Crystal & Symmetry & System & Functional & Calculated bandgap [eV] \\
\hline
SrNiSi(110) & P2$_{1}$3 & 8.8 Å slab & HSE & 0.00 \\
Hf$_{6}$CoPd$_{2}$(010) & Amm2 & 20.6 Å slab & r²SCAN & 0.00 \\
TiNiP & Pnma & (001) surface, 3.4 Å film & HSE & 0.00 \\
Ba$_{2}$Al(010) & C2/m & 9.1 Å slab & r²SCAN & 0.00 \\
InSbS & Cm & sheet, 1 layer & HSE12 & 2.06 \\
Ta$_{3}$Os & P4/mmm & - & GGA-PBEsol & 0.00 \\
Sr$_{2}$N$_{2}$Cl(010) & C2/c & 6.1 Å slab & HSE & 0.00 \\
BaRhCoSn2 & P4/nmm & - & HSE & 0.00 \\
Sr2CaGa2Ge2 & Immm & (010) surface, 6.9 Å film & HSE & 0.00 \\
Ga2Ti2O7 & P21/c & - & HSEsol & 5.16 \\
TlInF$_{3}$(110) & C2/m & 8.4 Å slab & HSEsol & 3.71 \\
CuAl$_{5}$ & - & film with its surfaces parallel to the (110) planes, approx. thickness: 9 Å, orientation: {111} (parent cubic basis), substitution: In for outermost Al & HSE & 0.00 \\